Computed values

DFT (r2SCAN) gives copper [Fm-3m, no. 225] (in shear on (111) along [-1-12], other stresses relaxed) (remark: past the first instability in r2SCAN) a strain energy at 14% shear strain of 33.4 meV per atom, a strain energy at 17.5% shear strain of 52.9 meV per atom, a strain energy at 21% shear strain of 75.8 meV per atom, a strain energy at 24.5% shear strain of 100.9 meV per atom, a strain energy at 28% shear strain of 126.7 meV per atom and a strain energy at 31.5% shear strain of 152.2 meV per atom.
r2SCAN-D4/SMD//B3LYP-D4 with 12 explicit outer waters predicts that the reaction of [Ag(H2O)4]⁺ with C3H3N2⁻ in water yielding dissolved [Ag(C3H4N2)(OH)] plus 3 H2O (ligand, in any protonation state: pyrazole) (remark: the same calculation in ωB97M-V/SMD missed its lab check; the method's mean absolute error on like measurements is 1.9 log units) has a log K for binding at 25 °C of 8.2.
RPBE//rev-vdW-DF2 gives the decomposition of adsorbed Ru(CH3C(CH2)C(CH2)CH2)(CO)3 into adsorbed Ru(CO)3 and adsorbed CH3C(CH2)C(CH2)CH2 on the Al-terminated (100) surface of RuAl (remark: this method puts whole depositions too far uphill) a reaction energy with each species adsorbed separately of -1.72 eV.
B2GP-PLYP-D3(BJ)//ωB97X-D3(BJ) predicts that the gas-phase dissociative electron attachment e⁻ + In(vinyl)2 → In(vinyl)⁻ + C2H3 (remark: not checked against measurements) has a thermochemical threshold Eth(0 K) of 1.16 eV.
hybrid DFT (HSE06) predicts that the fluorine interstitial paired with the hydrogen interstitial in alpha-quartz silicon(IV) oxide [P3_221, no. 154] (charge -1, spin 1/2, about C1 symmetry, nucleus: O with 2 Si at 1.61 Å, 2.31 Å from the atom with the most spin) (remark: this charge is never the stable one) has a principal component of A(¹⁷O) with the smallest absolute value of -25.3 MHz, a ¹⁷O HFC principal value Aii (second largest in magnitude) of -25.4 MHz, a ¹⁷O HFC principal value Aii (greatest in magnitude) of -38.8 MHz and a core-polarization contribution to the ¹⁷O isotropic hyperfine coupling constant of 2.89 MHz.
rev-vdW-DF2 predicts that an adlayer of NO on W(110) (1.14 nm² cell) has a work function at a coverage of 14.1 per nm² of 7.03 eV, an average QTAIM (Bader) charge per adsorbate at 14.1 nm⁻² of -0.60 e, a work function at a coverage of 15.8 per nm² of 6.87 eV and an average QTAIM (Bader) charge per adsorbate at 15.8 nm⁻² of -0.58 e.
r2SCAN+rVV10 on r2SCAN geometries predicts that brittle cleavage along a (100) sheet of Ge solutes occupying Si lattice sites in elemental silicon [Fd-3m, no. 227] (1.69 Ge per nm² or 1 per 4 primitive cells of the plane, neutral cell, cut between atomic planes 1.36 Å apart) (remark: not checked against measurements) has a change in relaxed cleavage energy per germanium atom (energy of segregation from the crystal to the cleaved surface, negative means embrittlement) of -0.34 eV, a relative change in relaxed work of separation with respect to the pure crystal of -2.9 % and a relaxed work of separation W_sep (both surfaces combined) of 3.11 J/m^2.
r2SCAN-D4//ωB97X-D3(BJ) predicts that the gas-phase ion-pair formation e⁻ + Hf(OMe)3(SMe) → Hf(OMe)3⁺ + SMe⁻ + e⁻ (remark: not checked against measurements) has a thermochemical threshold Eth(0 K) of 8.06 eV.
r2SCAN-D4/SMD//B3LYP-D4 with 12 explicit outer waters gives the substitution of Cl⁻ for H2O in [SnCl3(H2O)3]⁺ to form [SnCl4(H2O)2] in aqueous solution (remark: the same calculation in ωB97M-V/SMD missed its lab check; the method's mean absolute error on like measurements is 1.9 log units) a log K for binding at 25 °C of -0.7.
transition-state theory on r2SCAN+rVV10 with PBEsol's prefactor gives an isolated Mo adatom on Ir(110) (remark: this method missed its lab check on barriers; the program warned about an electronic state; the slab's magnetism may be an artefact) an adatom hop rate per path along the easy diffusion direction at 25 °C of 0.052 s⁻¹, an adatom hop rate per path along the easy diffusion direction at 100 °C of 27 s⁻¹, an adatom hop rate per path along the easy diffusion direction at 250 °C of 33000 s⁻¹ and an adatom hop rate per path along the easy diffusion direction at 400 °C of 1.7e+06 s⁻¹.
rev-vdW-DF2 gives gaseous Mo(C6H9N2O)2O2 (C6H9N2O has SMILES CC(C)([O-])n1cccn1) (from the crystal with space group Cc, 2 formula units per primitive cell) a net dipole moment of 7.54 D, a mean bond length ⟨d(Mo–O)⟩ of 1.844 Å and a mean bond length ⟨d(Mo–N)⟩ of 2.365 Å.
ωB97M(2)//PBE0-D3(BJ) predicts that the gas-phase reaction Te(NMe2)2 → TeH(NMe2) + MeN=CH2 (remark: not checked against measurements) has a HTS − H_reactants at 298 K, single step of 200.4 kJ/mol.
LDA on r2SCAN+rVV10 geometries gives a freestanding (110)-oriented monoclinic ZrO2 (P21/c) thin film with a thickness of 5 cation layers (bare) (remark: not checked against measurements) a surface formation energy (mean of both faces) of 1.8 J/m^2, an E_rel (reference: bulk monoclinic P21/c) of 877.7 meV per cation and an abs. face-to-face vacuum-level offset of 0.03 eV.
rev-vdW-DF2 predicts that the reaction Ti(N(CH3)2)2(Cp)* → Ti(N(CH3)2)(Cp)* + N(CH3)2* on Si-terminated C49-TiSi2(021) (axes a < c < b) (remark: this method puts whole depositions too far uphill) has a reaction energy with each species adsorbed separately of -0.89 eV.
ωB97M(2) with measured sublimation enthalpies predicts that the reaction Ru(cymene)(tmm)(g) + 2 (CH3)3CNH2(g) → Ru(s) + 10 C2H4(g) + 2 HCN(g) (cymene: p-cymene, tmm: trimethylenemethane) (remark: the same calculation in ωB97M-V missed its lab check) has a ΔrH(298 K) of 9.91 eV.
r2SCAN+rVV10 gives fluorinated wurtzite ZnO(0001), with 5.6 bridging F per nm², after adsorbing 5.5 HF per nm² (1.08 nm² cell) (remark: a rebuilt layer, which a real surface needn't reach; from a provisional projection; the polar slab has an unscreened field) an average H–O ICOHP of added H bonded to 1 O of -9.33 eV and an average covalent bond order ICOBI between H and O for newly added H bonded to 1 O of 0.81.
TASK gives V_O+NH near the interface of amorphous Al2O3 on amorphous InGaZn4O7 (0.2 Å into the amorphous Al2O3 from interface 1) (remark: one site in one model; shallow levels aren't counted; the passivant doesn't stay bonded at the defect) an energetically favored charge state with the Fermi level at the top of the valence band of amorphous InGaZn4O7 of 1 e and a q(EF = E_CBM), a-InGaZn4O7 of 0.00 e.
B3LYP-D4/C-PCM with 12 explicit outer waters predicts that [Fe(H2P2O7)(H2O)4]⁺(aq) (octahedral, sextet, ligand bound by 2 phosphoryl O, protonated at phosphoryl O ×2; ligand, in any protonation state: pyrophosphate) has a Fe–O(ligand phosphoryl) bond distance (mean) of 2.021 Å, a mean iron–oxygen distance for inner-sphere water ligands of 2.041 Å, a no. of H-bonds donated to outer H₂O of 8 and a number of HOH···solute hydrogen bonds from the outer waters of 3.
DFT-PBEsol gives a MgO/CaO superlattice (rock salt, (001) orientation) (3 and 1 cation planes in turn, stress-free, space group P4/mmm, pseudocubic axes a ≤ b) (remark: the same calculation in PBEsol on the r2SCAN+rVV10 structure missed its lab check) an optical dielectric constant along the a axis of 3.51, a high-frequency dielectric constant along b of 3.51 and an ε∞ along c of 3.41.
DFT (r2SCAN) gives an In atom (bonded to 6 O; 3.02 Å from the defect) at interstitial H (charge +1; as a hydroxyl; nearest metals In at 2.5 Å, In at 2.6 Å, In at 2.7 Å, In at 2.7 Å and In at 3.0 Å) in amorphous 5:1:3 indium-gallium-zinc oxide (remark: not checked against measurements; a learned potential made the glass; without the cell's charged background, about 0.2 eV higher per unit of positive charge; with the core hole its sign may differ) an initial-state contribution to the In 1s binding energy shift from the average over In atoms in the defect-free film of 0.03 eV and a defect-induced initial-state shift in the In 1s binding energy of the same atom of 0.31 eV.
ωB97M-V without VV10//ωB97X-D3(BJ) predicts that gaseous SiF3(SH) (name: trifluoro(sulfanyl)silane) has a magnitude of the dipole moment of 1.58 D.
DFT (r2SCAN) gives an O atom (bonded to 1 In, 1 Ga and 1 Zn at 1.85 to 2.19 Å) in low-density a-InGaZnO4 model with ρ = 4.75 g·cm⁻³ (defect-free, quenched sample 4) (remark: such values missed their lab check; a learned potential made the glass) an electric quadrupole coupling constant C_Q of the O-17 nucleus of 5.52 MHz and a ηQ of 0.21.
LAK ΔSCF on r2SCAN geometries predicts that an In atom (neighbours O at 2.13, 2.16, 2.22, 2.24, 2.29 and 2.32 Å; nearest metal Zn at 3.01 Å) in amorphous In-Zn-O with In:Zn = 1:3 (defect-free, quenched sample 3) (remark: not checked against measurements; a learned potential made the glass) has an In 3d core-level shift (CLS) from the mean In binding energy in the pristine film of 0.08 eV.
PBEsol on rescaled r2SCAN geometries gives the nitrogen interstitial in gold dialuminide [Fm-3m, no. 225] (most stable site, N taken from N2 gas) (remark: not checked against measurements) a dissolution energy neglecting zero-point vibrations of 1.29 eV and a ΔE_sol (with r2SCAN ZPE correction) of 1.29 eV.
ωB97M-V//ωB97X-D3(BJ) gives gaseous Sb(SiH3)2 (name: bis(silyl)antimony) a positive-ion energy change on relaxing from the neutral's geometry of -0.22 eV and an energy change on structural relaxation of the anion after vertical electron attachment of -0.14 eV.
scalar-relativistic LDA gives an isolated neutral Mn–Bi atom pair (lowest electronic state found, relative to the separate atoms) (remark: not checked against measurements) an interatomic potential at 0.8 Å of 479.0 eV and an interatomic potential at 0.9 Å of 299.6 eV.
r2SCAN on r2SCAN+rVV10 geometries gives an F atom (bonded to Al of the surface) of reacted CF2 (split into CF (on Al and O) and F (on Al)) on bare alpha-Al2O3 (0001) (coverage 0.73 per nm²) (remark: other products may be lower) a F Bader charge (ground state) of -0.86 e, a q_Bader(F) with the core hole (hole charge included) of 0.01 e and an adsorbate Bader electron gain in the core-hole state (overstates charge transfer) of 0.13.
optB88-vdW//rev-vdW-DF2 predicts that SiHN(CH3)2* → SiN(CH3)2* + H* on Si-terminated HfSi(210) (b < c < a) (remark: the same calculation in rev-vdW-DF2 missed its lab check) has a transition-state energy relative to the adsorbed reactant of 0.61 eV.
r2SCAN+rVV10 predicts that a surface Ti atom (bonded to H and 5 N; 0.1 Å above the adsorbate-free surface's top heavy atom) beside reacted HCl (split into Cl (on Ti) and H (on Ti)) on bare TiN(100) (coverage 0.86 per nm²) (remark: other products may be lower) has a Ti–H bond length of 1.75 Å, a Ti-N bond length (min) of 2.12 Å and a length of the longest titanium–nitrogen bond of 2.23 Å.
r2SCAN+rVV10 predicts that the reaction Si-O + NH3 → Si-NH2 + H-O of one molecule with one Si-O bond in Si4O5N2 with an amorphous structure (at one 1.61 Å bond picked as typical, with the attacked Si bonded to 3 O and 1 N, and the leaving O to 2 Si at an angle of 149° to the bond, at the transition state) (remark: a learned potential made the glass) has an imaginary-mode wavenumber with the rest of the host held rigid of 423 1/cm, an internuclear distance r between the attacked silicon and the leaving oxygen of 2.03 Å, a Si–N distance (attacked atom to the molecule's N) of 1.83 Å, a r(N_mol···H_transferred) of 1.75 Å and an O···H distance (leaving atom to transferred atom) of 1.00 Å.
r2SCAN + Boltzmann transport with a constant relaxation time gives LaPt2Si2 [P4/nmm, no. 129] (r2SCAN structure) (remark: this method missed its lab check on Hall coefficients for a constant mean free path; the mean Hall coefficient's sign depends on the scattering that is assumed; so anisotropic that a polycrystal's value can lie far from the mean) an ordinary Hall coefficient R0 at 295 K in a weak field parallel to a (negative for electron-like carriers) of 0.685 ×10⁻¹⁰ m³/C, a low-field ordinary RH (295 K, H ∥ c) of -0.573 ×10⁻¹⁰ m³/C and a direction-averaged initial slope dρ_H/dB of the ordinary Hall resistivity at 295 K (negative if electron-like) of 0.266 ×10⁻¹⁰ m³/C.
HSE06 on r2SCAN+rVV10 geometries predicts that polar orthorhombic (Pca21) HfO2 ((011) film at -1% biaxial strain) (remark: not checked against measurements) has a calculated VBM–CBM gap of 6.2 eV.